Simulation summary

Nb on Hf's site next to Sc on Hf's site in monoclinic HfO2 (P21/c) (in its lowest form at each charge) was studied in DD-r²SCAN (remark: not checked against measurements), where its P<sub>min</sub> (q = 0), lowest principal value of the elastic dipole tensor P<sub>ij</sub> (P > 0 for expansion) equals -7.0 eV, its middle principal value of the elastic dipole tensor P<sub>ij</sub> at q = 0 (positive = expands the crystal) equals -4.4 eV and its largest principal value of the elastic dipole tensor in charge state 0 (positive for lattice expansion) equals -3.5 eV.
The reaction O-H* + O-NbF4* → (O)2NbF3* + HF (later ligand exchange; following O-H* + NbF5 → O-NbF4* + HF; the grafted Nb is bonded to one O and one OH of the surface) on amorphous SiO<sub>2</sub> with a surface OH concentration of 4.1 per nm² (A = 1.45 nm² per surface cell) was studied in transition-state theory on rev-vdW-DF2//r²SCAN+rVV10 (remark: r2SCAN+rVV10 missed its lab check on barriers; a lower path may exist; one patch of a glass that a learned potential made; the products lie above the transition state; the saddle may be that of another motion), where its log10 k (k in s⁻¹) at 100 °C equals -1.4, its log10 k (k in s⁻¹) at 200 °C equals 1.8, its log10 k (k in s⁻¹) at 300 °C equals 3.9 and its log10 k (k in s⁻¹) at 400 °C equals 5.4.